Computed values

crystal, space group, case, functional, remark, formation energy [eV]
ScGeNbO6, "P4_2nm, No. 102", "v_Ge^0 defect, 36-atom cell, chemical potentials of the pure elements", vdW-DF, doubtful: it includes the strain energy of another functional's geometry, 9.17
Cu2BaO3, "Cmmm, No. 65", "v_O^0 defect (3-fold site), 36-atom cell, chemical potentials of the pure elements", SOGGA11, doubtful: it includes the strain energy of another functional's geometry, 1.06
PtAg15, P-6m2, "neutral Ag vacancy (site 4 of 5), 32-atom cell, Pt-rich", DFT-HSE06, doubtful: it includes the strain energy of another functional's geometry, 0.54
PtRu, "P4/nmm, No. 129", "v_Ru^0 defect, in the ruthenium-rich limit, using a cell of 36 atoms", DFT-PBEsol, doubtful, 2.41
Ga4PAsSb2, "Pmm2, No. 25", "v_Sb^0 defect, 32-atom cell, chemical potentials of the pure elements", DFT-r2SCAN, -, 2.49
Pb2MgS3, "Immm, No. 71", "v_Pb^0 defect, 30-atom cell, chemical potentials of the pure elements", DFT-PBEsol, -, 2.00
Ba3Sc2ZrO9, P-3m1, "neutral Ba vacancy (site 1 of 2), 30-atom cell, from the pure elements", DFT-r2SCAN, -, 10.33
GaAu6Mg5, "C2/m, No. 12", "Mg_Au^0 defect (next to 6 Au, 1 Ga and 7 Mg), 24-atom cell, chemical potentials of the pure elements", DFT-PBEsol, -, 0.65
In2NP, "P3m1, No. 156", "v_N^0 defect (site 3 of 3), 36-atom cell, chemical potentials of the pure elements", WC, doubtful: it includes the strain energy of another functional's geometry, 0.88
Cs4HBr3, "Cmmm, No. 65", "H_i^0 defect, 32-atom cell, chemical potentials of the pure elements", DFT-HSE06, -, 0.70
SnIn3Cu8, "P3m1, No. 156", "v_In^0 defect (next to 12 Cu and 4 In), 36-atom cell, chemical potentials of the pure elements", DFT (LDA), doubtful: it includes the strain energy of another functional's geometry, 0.54
Al4PdPt3Sr2, "P-4m2, No. 115", "Pt_Al^0 defect (site 1 of 3), 30-atom cell, chemical potentials of the pure elements", MACE-MPA-0 (machine-learned potential), -, 0.78